bare Cu(111) versus amorphous Si2N2O with 1.7 NH2, 3.4 OH and 3.4 NH per nm², initial uptake of methoxo(methyl)bis(methylcyclopentadienyl)hafnium with no inhibitor, precursor at 10 Pa; transition-state theory on rev-vdW-DF2//r2SCAN+rVV10 (no better than guessing on published processes) (remark: this method missed its lab check on sticking probabilities; first steps on ideal surfaces, not a film's selectivity; one patch of a glass that a learned potential made; the limits are for a further step that takes 1 s or no time; the slab has a lower form; this approach missed its lab check on selectivity; uptake on Cu(111) may be too high); lower bound on log10 of the ratio of uptake rates, Cu(111) to Si₂N₂O, at 150 °C -7.7; lower bound on log10 of the ratio of uptake rates, Cu(111) to Si₂N₂O, at 250 °C -6.1; lower bound on log10 of the ratio of uptake rates, Cu(111) to Si₂N₂O, at 350 °C -5.0; upper limit of log10(R_Cu(111)/R_Si₂N₂O) for uptake at 150 °C 0.6; upper limit of log10(R_Cu(111)/R_Si₂N₂O) for uptake at 250 °C 0.6; upper limit of log10(R_Cu(111)/R_Si₂N₂O) for uptake at 350 °C 0.6